low-density amorphous InGaZnO4 (5.24 g/cm³), In atom (bonded to 5 O; 3.52 Å from the defect) at an O vacancy (charge +2; the missing O was bonded to 1 Ga and 3 Zn; nearest metals Zn at 1.8 Å, Ga at 2.0 Å, Zn at 2.8 Å, Zn at 2.8 Å and In at 3.5 Å) by HSE06 on r2SCAN geometries (remark: such values missed their lab check, which had only other elements; a learned potential made the glass; includes a lasting rearrangement of the glass) -> C_Q (e²qQ/h) of ¹¹⁵In 250 MHz